Bi3SbS3 in P21/m, no. 11, +2% equibiaxial strain in (100), other strain components zero by DFT-r2SCAN → harmonic mean of the directional hole effective masses 0.384 m0, strain-induced change in total energy 4.826 meV/atom, mean in-plane stress (negative in compression) 1.161 GPa
C4H4GaI3N2 in P-1, no. 2 by optPBE-vdW (remark: doubtful) → harmonic mean of the directional hole effective masses 2.245 m0
ordered AlAs0.75Sb0.25 in I-42m, no. 121 by vdW-DF3-opt2 → harmonic mean of the directional hole effective masses 0.202 m0, relative energy E_rel (reference: P-4m2 ordering) -1.589 meV/atom
cubic double perovskite Pb2ScNbO6 by DFT (LDA) → harmonic mean of the directional hole effective masses 0.425 m0
C26H18Se2 in P-1, at 2 GPa by HSE06+D3 (remark: doubtful) → harmonic mean of the directional hole effective masses 2.793 m0
MgZn2Cl6 (magnesium zinc chloride) in C2/m, no. 12 by DFT-HSE06 (remark: doubtful) → harmonic mean of the directional hole effective masses 1.415 m0
CCl4 in Fdd2, no. 43 by GLLB-SC → harmonic mean of the directional hole effective masses 4.353 m0
MgGeO2 in Cm, no. 8 by r²SCAN+rVV10 (remark: doubtful) → harmonic mean of the directional hole effective masses 1.834 m0
CS2 in Cmce, no. 64 by PBEsol+D3 → harmonic mean of the directional hole effective masses 1.703 m0
Zn2SO4 in P2/c by rev-vdW-DF2 → harmonic mean of the directional hole effective masses 0.663 m0
KNaPH in P3m1, no. 156, uniaxial strain ∥ [11-20]: +3%, transverse dimensions constant by DFT-PBEsol → harmonic mean of the directional hole effective masses 1.133 m0, strain-induced change in total energy 2.242 meV/atom, stress along the uniaxial loading direction (positive for tension) 1.310 GPa
YInTi2O7 (yttrium indium titanium oxide) in Imma, no. 74 by r²SCAN+rVV10 (remark: doubtful) → harmonic mean of the directional hole effective masses 1.008 m0